Calculated properties

Cu in Fm-3m, interstitial P, under 1 bar each of PH3 and H2, if no compound forms by r2SCAN (remark: not checked against measurements) => log10 of the equilibrium concentration of dissolved P in atoms per host atom at 100 °C -30.0, log10 of the equilibrium concentration of dissolved P in atoms per host atom at 400 °C -15.8, log10 of the equilibrium concentration of dissolved P in atoms per host atom at 800 °C -9.1